Calculated properties

Formula  Case  Method  Remark  Result
GaSb(110) (clean surface)  etch step *GaCl + HCl(g) → *GaCl-Cl + H (on 1 Sb) (HCl splitting its H-Cl bond; once the site has reacted with 1 HCl), 1.58 nm² cell  r2SCAN+rVV10  the saddle covers only a later part of the step; charges from the smooth valence density  total Bader charge of the atoms that came from the gas (at the transition state) -0.24 e
GaN(10-10) with all outermost Ga and N atoms singly capped by F and H respectively  etch step *GaF + HF(g) → *GaF-F + H (on 1 N) (HF splitting its H-F bond), 0.99 nm² cell  r2SCAN+rVV10  the saddle covers only a later part of the step; charges from the smooth valence density  total Bader charge of the atoms that came from the gas (at the transition state) -0.10 e
β-Si3N4(0001) with a mixed termination of 6.0 NH2 nm⁻² and 6.0 NH nm⁻²  etch step (*N)2(*NH)SiCl + HF(g) → (*N)(*NH)SiClF + *NH (HF breaking the Si-N back bond (to *N)), 1.50 nm² cell  r2SCAN+rVV10  charges from the smooth valence density  total Bader charge of the atoms that came from the gas (with the products adsorbed) -0.45 e
low-cristobalite SiO2(101) carrying 4.9 single silanol (≡Si–OH) sites per nm²  etch step (*O)3SnF + HF(g) → (*O)2SnF2···*OH (HF adding across the Sn-O back bond; Sn in place of the reacting Si atom), 1.63 nm² cell  r2SCAN+rVV10  the product has a lower form; charges from the smooth valence density  total Bader charge of the atoms that came from the gas (with the products adsorbed) 0.00 e
monolayer h-BN  reaction ZnEt2 → ZnEt* + Et* (dissociative adsorption), 1.35 nm² cell  r2SCAN+rVV10  charges from the smooth valence density  total Bader charge of the atoms that came from the gas (at the transition state) 0.09 e; total Bader charge of the atoms that came from the gas (with the products adsorbed) -0.02 e